Calculated properties

DFT (r2SCAN) gives a Cu atom occupying a Co lattice site (next to 4 Co, 4 Ni and 4 Pt) in tetragonal FeCo3PtNi3 (space group #115) (substituted fraction x = 1/12) (remark: doubtful: it includes the strain energy of another functional's geometry) a substitution energy E_sub of 0.14 eV.
DFT-LDA predicts that Cd substituting for Cu in AgCuS (space group Cmcm) (1 in 8) (remark: doubtful: it includes the strain energy of another functional's geometry) has a substitution energy E_sub of 1.03 eV.
DFT-LDA gives a Ge atom occupying an Al lattice site (next to 3 As and 1 P) in rhombohedral Al2PAs (space group #160) (+0.5% (0001) biaxial strain ({111} of the parent cubic lattice), 1 out of 14 replaced) (remark: doubtful: it includes the strain energy of another functional's geometry) a substitution energy E_sub of 1.89 eV.
DFT (PBEsol) gives Se substituting for As in InAl2P2As (space group P3m1) (1 in 9) (remark: doubtful) a substitution energy E_sub of 0.19 eV.